Computed values

crystal	space group	method	remark	result	expt.
CuGa₄	P3₁21, no. 152	r2SCAN	-	theoretical density 6.821 g/cm^3; average nearest-neighbor distance 2.506 Å; unit cell dimension a 5.991 Å; c 8.045 Å; mean separation ⟨d⟩ between gallium and its 8 closest neighbors 2.746 Å	-
KHg4BiAs2	P4mm	PBEsol	-	theoretical density 9.186 g/cm^3; average nearest-neighbor distance 2.914 Å; unit cell dimension a 5.281 Å; mean separation ⟨d⟩ between bismuth and its 5 closest neighbors 2.949 Å; mean separation ⟨d⟩ between arsenic and its 5 closest neighbors 2.863 Å	-
Ta₃Te₄	P6₃/m, no. 176	r2SCAN	-	theoretical density 9.534 g/cm^3; average nearest-neighbor distance 2.811 Å; unit cell dimension a 10.79 Å; c 3.637 Å; mean separation ⟨d⟩ between tantalum and its 8 closest neighbors 2.881 Å	-
K₄BiSb₃S₄Se₄	Cm, no. 8	PBEsol	-	theoretical density 4.479 g/cm^3; average nearest-neighbor distance 2.882 Å; unit cell dimension a 14.20 Å; unit-cell parameter b 8.198 Å; c 8.857 Å; lattice parameter β (conventional cell) 122.3 degrees	-
MgCdGa₇	Imm2, no. 44	PBEsol	-	theoretical density 6.313 g/cm^3; average nearest-neighbor distance 2.917 Å; unit cell dimension a 4.108 Å; unit-cell parameter b 8.973 Å; c 8.916 Å; mean separation ⟨d⟩ between cadmium and its 12 closest neighbors 2.970 Å	-
Fe₄PdNi₇	Cmmm, no. 65	PBEsol	-	theoretical density 9.278 g/cm^3; average nearest-neighbor distance 2.461 Å; unit cell dimension a 4.994 Å; unit-cell parameter b 15.09 Å; c 3.517 Å; mean separation ⟨d⟩ between iron and its 12 closest neighbors 2.492 Å	-
Ba₂Sc₂Au₂TeSe₅	Pm, no. 6	HSE06	-	theoretical density 6.575 g/cm^3; average nearest-neighbor distance 2.785 Å; unit cell dimension a 8.581 Å; unit-cell parameter b 4.160 Å; c 9.458 Å; lattice parameter β (conventional cell) 106.6 degrees	-
Li₄SnPbS₄Se₂	Cm, no. 8	HSE06	-	theoretical density 3.723 g/cm^3; average nearest-neighbor distance 2.434 Å; unit cell dimension a 7.033 Å; unit-cell parameter b 12.23 Å; c 6.637 Å; lattice parameter β (conventional cell) 90.13 degrees	-
YCo₃Ir₂	P6/mmm, no. 191	PBEsol	-	theoretical density 12.22 g/cm^3; average nearest-neighbor distance 2.562 Å; unit cell dimension a 4.988 Å; c 4.100 Å; mean separation ⟨d⟩ between cobalt and its 6 closest neighbors 2.498 Å; mean separation ⟨d⟩ between iridium and its 6 closest neighbors 2.505 Å	-
Mn4Rh3AuSb4	P-43m	PBEsol	-	theoretical density 8.966 g/cm^3; average nearest-neighbor distance 2.614 Å; unit cell dimension a 6.078 Å; mean separation ⟨d⟩ between rhodium and its 8 closest neighbors 2.612 Å; mean separation ⟨d⟩ between gold and its 8 closest neighbors 2.694 Å	-
ScAuZn	P6̄2m, no. 189	r2SCAN	-	theoretical density 9.486 g/cm^3; average nearest-neighbor distance 2.733 Å; mean separation ⟨d⟩ between zinc and its 12 closest neighbors 2.988 Å	-
VFe₂Pt₆	Fmmm, no. 69	r2SCAN	doubtful	theoretical density 17.03 g/cm^3; average nearest-neighbor distance 2.639 Å; unit cell dimension a 3.880 Å; unit-cell parameter b 11.48 Å; c 11.67 Å; mean separation ⟨d⟩ between platinum and its 12 closest neighbors 2.762 Å	-
Pt2BiSbAs2	P21	r2SCAN	-	theoretical density 11.42 g/cm^3; average nearest-neighbor distance 2.582 Å; unit cell dimension a 6.327 Å; unit-cell parameter b 6.327 Å; c 6.327 Å; lattice parameter β (conventional cell) 91.20 degrees	-
Cu3NiAl6	Amm2	r2SCAN	-	theoretical density 5.075 g/cm^3; average nearest-neighbor distance 2.560 Å; unit cell dimension a 3.886 Å; unit-cell parameter b 3.888 Å; c 17.81 Å; mean separation ⟨d⟩ between nickel and its 8 closest neighbors 2.540 Å	-
V₅CrPd₂	P4̄m2, no. 115	PBEsol	-	theoretical density 8.149 g/cm^3; average nearest-neighbor distance 2.430 Å; unit cell dimension a 4.732 Å; c 4.727 Å; mean separation ⟨d⟩ between chromium and its 14 closest neighbors 2.746 Å; mean separation ⟨d⟩ between vanadium and its 14 closest neighbors 2.749 Å	-
Fe₂Ga₈AlIn	I4/m, no. 87	r2SCAN	-	theoretical density 6.710 g/cm^3; average nearest-neighbor distance 2.495 Å; unit cell dimension a 6.358 Å; c 9.933 Å; mean separation ⟨d⟩ between aluminum and its 2 closest neighbors 2.392 Å; mean separation ⟨d⟩ between indium and its 2 closest neighbors 2.575 Å	-
Li3AlGa2S6	Cm	PBEsol	-	theoretical density 2.982 g/cm^3; average nearest-neighbor distance 2.406 Å; unit cell dimension a 6.136 Å; unit-cell parameter b 10.62 Å; c 6.804 Å; lattice parameter β (conventional cell) 107.6 degrees	-
Ba4MgZnBi4	I222	HSE06	-	theoretical density 6.322 g/cm^3; average nearest-neighbor distance 3.121 Å; unit cell dimension a 7.171 Å; unit-cell parameter b 7.436 Å; c 14.53 Å; mean separation ⟨d⟩ between magnesium and its 4 closest neighbors 2.927 Å	-
BaCu₂P₄	Fddd, no. 70	r2SCAN	-	theoretical density 4.383 g/cm^3; average nearest-neighbor distance 2.358 Å; unit cell dimension a 6.283 Å; unit-cell parameter b 8.504 Å; c 22.03 Å; mean separation ⟨d⟩ between copper and its 2 closest neighbors 2.225 Å	-
MoPd₂	Immm, no. 71	r2SCAN	-	theoretical density 11.50 g/cm^3; average nearest-neighbor distance 2.728 Å; mean separation ⟨d⟩ between palladium and its 12 closest neighbors 2.760 Å	-
BaSr₃Ni₂O₈	Amm2, no. 38	PBEsol	-	theoretical density 5.914 g/cm^3; average nearest-neighbor distance 2.088 Å; unit cell dimension a 5.406 Å; unit-cell parameter b 5.405 Å; c 12.41 Å; mean separation ⟨d⟩ between barium and its 9 closest neighbors 2.672 Å	-
GdInS₂	R3̄m, no. 166	PBEsol	-	theoretical density 5.584 g/cm^3; average nearest-neighbor distance 2.846 Å; mean separation ⟨d⟩ between gadolinium and its 6 closest neighbors 2.746 Å	-
CsK₂Au₃C₆	C2/m, no. 12	r2SCAN	-	theoretical density 4.676 g/cm^3; average nearest-neighbor distance 1.891 Å; unit cell dimension a 11.99 Å; unit-cell parameter b 6.368 Å; c 8.233 Å; lattice parameter β (conventional cell) 98.91 degrees	-
Ti₂V₄Pd₃	Fmm2, no. 42	r2SCAN	-	theoretical density 7.830 g/cm^3; average nearest-neighbor distance 2.573 Å; unit cell dimension a 4.358 Å; unit-cell parameter b 13.06 Å; c 9.219 Å; mean separation ⟨d⟩ between titanium and its 14 closest neighbors 2.846 Å	-
Co₂Ni₃	C2/m, no. 12	r2SCAN	-	theoretical density 9.203 g/cm^3; average nearest-neighbor distance 2.440 Å; unit cell dimension a 7.646 Å; unit-cell parameter b 3.534 Å; c 5.390 Å; lattice parameter β (conventional cell) 133.2 degrees	Co0.4Ni0.6 (alloy, Fm-3m): density 9 g/cm³ (film, electrodeposited)
HfZrTa₂W₄C₈	P1̄, no. 2	r2SCAN	-	theoretical density 13.66 g/cm^3; average nearest-neighbor distance 2.178 Å; unit cell dimension a 5.439 Å; unit-cell parameter b 6.288 Å; c 6.339 Å; mean separation ⟨d⟩ between hafnium and its 6 closest neighbors 2.267 Å	-
ZrO	C2/m	r2SCAN	-	theoretical density 6.513 g/cm^3; average nearest-neighbor distance 2.212 Å; unit cell dimension a 10.13 Å; unit-cell parameter b 4.472 Å; c 6.318 Å; lattice parameter β (conventional cell) 107.3 degrees	-
Zn₄TeSe₃	R3̄m, no. 166	HSE06+D3	-	theoretical density 5.276 g/cm^3; average nearest-neighbor distance 2.476 Å; unit cell dimension a 8.218 Å; c 20.21 Å; mean separation ⟨d⟩ between tellurium and its 4 closest neighbors 2.675 Å; mean separation ⟨d⟩ between selenium and its 4 closest neighbors 2.496 Å	-
Al₅GaP₂As₄	C2, no. 5	r2SCAN	-	theoretical density 4.444 g/cm^3; average nearest-neighbor distance 2.554 Å; unit cell dimension a 6.360 Å; unit-cell parameter b 11.14 Å; c 6.353 Å; lattice parameter β (conventional cell) 109.9 degrees	-
Al₂S₃	I4₁md, no. 109	r2SCAN	-	theoretical density 2.083 g/cm^3; average nearest-neighbor distance 2.228 Å; unit cell dimension a 6.732 Å; c 10.57 Å; mean separation ⟨d⟩ between aluminum and its 4 closest neighbors 2.270 Å	Al2S3 (wurtzite, P63mc): density 2.55 g/cm³
HfU₃N₄	Pm3̄m, no. 221	PBEsol	-	theoretical density 14.84 g/cm^3; average nearest-neighbor distance 2.368 Å; unit cell dimension a 4.735 Å; mean separation ⟨d⟩ between uranium and its 6 closest neighbors 2.368 Å; mean separation ⟨d⟩ between hafnium and its 6 closest neighbors 2.368 Å	-
Ba₅SrTa₂N₆	Amm2, no. 38	HSE06	-	theoretical density 6.375 g/cm^3; average nearest-neighbor distance 2.289 Å; unit cell dimension a 5.865 Å; unit-cell parameter b 9.376 Å; c 11.56 Å; mean separation ⟨d⟩ between strontium and its 4 closest neighbors 2.887 Å	-